With harmonic transition-state theory on optB88-vdW//rev-vdW-DF2, we obtain for the elementary step CN* → C* + N* on Ti5Si3(0001) (Si/Ti-terminated) (remark: the same calculation in rev-vdW-DF2 missed its lab check on barriers; the program warned about an electronic state; a lower minimum than the products' lies just after the saddle) a log10 of the backward rate constant in s⁻¹ (300 °C, per site at unit coverages) of -12.4.

Calculations on the reaction N-H* + MoO2Br2 → N-MoO2Br* + HBr on AlN(0001) with 0.75 ML NH2 + 0.25 ML NH3 on the surface Al atoms (1.00 nm² cell, gas at 10 Pa) with transition-state theory on ωB97M-V//r²SCAN+rVV10 (remark: r2SCAN+rVV10 missed its lab check on sticking probabilities; the polar slab has an unscreened field) yield a log10 of the reaction probability per collision (250 °C) of -4.5.

Calculations on the Σ7 (321)[-111] symmetric tilt grain boundary in bcc Mo (pulled along its normal at 0 K with the lateral lattice held, 30-site bicrystal 2.7 Å across at its narrowest with boundaries 13 Å apart, 450 eV cutoff, strain counted from the clean bicrystal's length, tension positive) with GGA-PBEsol yield a normal stress (at 0% strain) of 0.5 GPa, a normal stress (at 3% strain) of 10.1 GPa, a normal stress (at 6% strain) of 18.1 GPa, a normal stress (at 9% strain) of 24.1 GPa, a normal stress (at 10.5% strain) of 26.1 GPa and a normal stress (at 11.25% strain) of 23.4 GPa.

With ωB97M-V/SMD//B3LYP-D4, we obtain for the aqueous cleavage of the Si-Si bond of Si(SiH3)2(OH)-SiH3 (a cluster model of silicon) by F⁻ (2 further explicit waters, etchant at 1 mol/L, associative path) (remark: this method missed its lab check; the change with temperature is unreliable) a Gibbs energy barrier at 80 °C (largest rise from the reactants or any minimum reached first) of 54.2 kJ/mol and a log10 of the Eyring rate per bond in s⁻¹ (80 °C, 1 mol/L of etchant) of 4.9.

With ωB97M-V//ωB97X-D3(BJ), we obtain for gaseous Mo(CNMe) (name: (methyl isocyanide)molybdenum) (remark: a ground state's spin is unsure) a Mo 4d share of the orbital emptied by vertical ionization of 42 %, a C 2p share of the orbital emptied by vertical ionization of 32 %, a N 2p share of the orbital emptied by vertical ionization of 18 % and a root-mean-square radius of the orbital emptied by vertical ionization of 1.8 Å.

With HSE, we obtain for a substitutional Fe impurity at the Si site in low quartz (silica) (charge +1, spin 3/2, about C2 symmetry, nucleus: O with 2 Si at 1.60 to 1.63 Å, 4.22 Å from the atom with the most spin, mean of 2 alike, the higher in isotropic coupling's size of 2 such) an isotropic ¹⁷O hyperfine coupling a of 0.76 MHz, an axial ¹⁷O hyperfine coupling b (A∥ = a + 2b) of 0.62 MHz, a quadrupole coupling eQVzz/h of ¹⁷O of -5.46 MHz, a field-gradient asymmetry η of 0.23, a net spin on the atom (in its Voronoi cell) of -0.009 electrons and a net p spin on the atom (in its PAW sphere) of -0.009 electrons.

With r²SCAN with HSE06 band edges, we obtain for a substitutional Ni impurity at the Ga site in gallium phosphide (GaP) (remark: a further charge may be stable; this method missed its lab check) a highest stable charge of 0.00 e.

With B2GP-PLYP-D3(BJ)//ωB97X-D3(BJ), we obtain for electron-impact ion-pair formation from gas-phase ReH4 giving ReH3⁺ and H⁻ (remark: not checked against measurements) a thermochemical threshold energy at 0 K of 9.93 eV.